Computed values

ordered Cs1.5K0.5S (P-4m2); SCAN+rVV10; electron effective mass m* 0.36 m0
RbBiSeTe (R3m); PBEsol; electron effective mass m* 0.14 m0